First-principles data

crystal  symmetry  case  lab value  functional  remark  result
In$_{4}$BAlAs$_{5}$P  Cm, #8  -  -  GGA-PBE  -  volume 25.1 Å³ per atom
CsBa$_{2}$PCl$_{2}$  P$\bar{6}$m2, #187  -  -  LDA  -  electron effective mass 0.42 electron masses
TiReS$_{3}$Se  P3m1, #156  -  -  r²SCAN+rVV10  -  density of states within about 0.2 eV of the Fermi level 0.595 states/eV per atom
Pt8Ge3Si  Pmm2  -  -  MACE-MPA-0 (machine-learned potential)  doubtful: it relaxed to a cell whose proportions differ from the given one's by over 8%; without LO-TO splitting  highest zone-center phonon 346 cm⁻¹
ordered Ga$_{0.4}$Al$_{0.6}$P$_{0.4}$As$_{0.6}$  Imm2, #44  (100)-plane biaxial strain: -3%, cell clamped out of plane  -  HSE06@PBE  -  theoretical band gap 1.80 eV
ordered InTe$_{0.5}$Se$_{0.25}$S$_{0.25}$  P3m1, #156  (0001) in-plane biaxial strain of +1.5%  -  PBE+D3(BJ)  -  volume 31.7 Å³ per atom
Au2SrSnO4  P-3m1  -  -  LDA  doubtful  mean distance to the nearest neighbour 2.055 Å; lattice constant a 3.505 Å; lattice constant c 12.30 Å
BiSb$_{3}$Se$_{2}$Te$_{4}$  R3m, #160  -  -  PBE+D3(BJ)  -  theoretical smallest direct gap 0.175 eV
WS$_{3}$ (tungsten sulfide)  P$\bar{4}$2$_{1}$m, #113  -  -  rev-vdW-DF2  -  electron effective mass 1.38 electron masses
Rb$_{3}$NbO$_{8}$ (rubidium niobium oxide)  I$\bar{4}$2m, #121  at the lattice parameters of K$_{3}$NbO$_{8}$  -  r²SCAN  doubtful  hole mass (harmonic mean over directions) 3.765 m_e
GaAs (gallium arsenide)  -  at the lattice parameters of GaP  unstrained GaAs (F-43m): Poisson's ratio = 0.24, longitudinal speed of sound = 5.24 km/s, transverse speed of sound = 3.35 km/s (300 K), Debye temperature = 344 K (0 K)  PBE+D3(BJ)  -  Poisson's ratio (Hill average) 0.334; longitudinal speed of sound in a polycrystal 5.447 km/s; transverse speed of sound in a polycrystal 2.722 km/s; elastic Debye temperature 331.3 K
GeSb$_{2}$Te$_{4}$  R3m, #160  -  -  rev-vdW-DF2  -  energy relative to the I-4m2 structure -135.2 meV/atom